Calculated properties

crystal & space group & theory & remark & ΔE$_{f}$ [eV/atom] \\
\hline
Si4C3Ge & Amm2 & MS2 & doubtful: it includes the strain energy of another functional's geometry & 0.26 \\